Crystal & Space group & Case & Method & Result \\
\hline
(11-20) IrRh2CoAl4 surface & R-3m, #166 & 8.3 Å film & r²SCAN & mean distance to the closest neighbouring atom 2.491 Å; vertical distance between the film's topmost and bottommost nuclei 6.418 Å; minimum distance between any two atoms 2.419 Å \\
MgCdS2 & P3m1, #156 & manganese-on-cadmium substitution (MnCd) (site 2 of 3), 1 in 9 & PET-OMat-S (machine-learned potential) & substitution energy 0.09 eV \\